orthorhombic SnHfSi2O8 (space group Pmmm, orthorhombic) / vdW-DF-cx (remark: doubtful: it includes the strain energy of another functional's geometry) / enthalpy of formation -2.48 eV atom⁻¹
monoclinic GaAlP2 (space group Cm, monoclinic) / PET-MAD-S 1.6 (machine-learned potential) / enthalpy of formation -0.62 eV atom⁻¹
monoclinic Cd6ZnSeTe6 (space group Cm, monoclinic) / GGA-PBEsol (remark: doubtful: it includes the strain energy of another functional's geometry) / enthalpy of formation -0.39 eV atom⁻¹
cubic ReFe3N (space group Pm-3m, cubic) / GGA-PBEsol (remark: doubtful) / enthalpy of formation 0.15 eV atom⁻¹
hexagonal Ca3ZrCAs2 (space group P-6m2, hexagonal) / GGA-PBEsol / enthalpy of formation -0.50 eV atom⁻¹
rhombohedral NbSSe (space group R3m, rhombohedral) / PBE+D3(BJ) / enthalpy of formation -1.02 eV atom⁻¹
tetragonal In2ScAlO6 (space group P4/mmm, tetragonal) / MACE-MPA-0 (machine-learned potential) / enthalpy of formation -2.01 eV atom⁻¹
trigonal GaAlBN3 (space group P3m1, trigonal) / PET-OMAD-S (machine-learned potential) / enthalpy of formation -0.84 eV atom⁻¹
cubic MgO (magnesium oxide) (space group Fm-3m, cubic) / LDA (remark: doubtful: it includes the strain energy of another functional's geometry) / enthalpy of formation -3.15 eV atom⁻¹ [expt.: formation enthalpy = -601.6 kJ/mol (298 K, microcrystal)]
tetragonal SnZnTe2 (space group I4/mcm, tetragonal) / SCAN (remark: doubtful: it includes the strain energy of another functional's geometry) / enthalpy of formation 0.20 eV atom⁻¹
ScPdZnAl (space group F-43m) / PW91 / enthalpy of formation -0.71 eV atom⁻¹
rhombohedral TiSiC2 (space group R3m, rhombohedral) / GGA-PBE (remark: doubtful: it includes the strain energy of another functional's geometry) / enthalpy of formation -0.13 eV atom⁻¹
orthorhombic HfMnSi2 (space group Pmn2_1, orthorhombic) / LDA (remark: doubtful: it includes the strain energy of another functional's geometry) / enthalpy of formation -0.58 eV atom⁻¹
YMn2Ge2C (space group P4/mmm), spins ferromagnetic / r²SCAN (remark: doubtful: it includes the strain energy of another functional's geometry) / enthalpy of formation -0.37 eV atom⁻¹
monoclinic YScGa4N6 (space group Cm, monoclinic) / SevenNet-l3i5 (machine-learned potential) / enthalpy of formation -0.84 eV atom⁻¹
hexagonal HfZr3N4 (space group P-6m2, hexagonal) / GGA-PBEsol / enthalpy of formation -1.93 eV atom⁻¹